First-principles data

With r2SCAN+SOC, we obtain for a neutral Sb-on-Ag antisite in BaPdAgSb2 (P4/nmm) (30-atom cell, from the pure elements) (remark: doubtful: it includes the strain energy of another functional's geometry) an energy of formation of 1.04 eV.
With HSE06, we obtain for the (100) surface of CuTiGe (I4/mmm) (10.8 Å film) an electronic DOS in a window of about ±0.2 eV centered on the Fermi energy of 0.396 states/eV per atom.
Calculations on a C_i^{0} center in trigonal Hf6VSb2 (P31m, #157) (27-atom cell, μi = μi(pure element)) with MACE-MPA-0 (machine-learned potential) yield an energy of formation of -0.94 eV.
Calculations on monoclinic Mn3Rh2Se8 (C2/m, #12) with r2SCAN (remark: not the ground state) yield a cell length a of 12.61 Å, a b-axis length of 7.281 Å and a c lattice constant of 6.538 Å.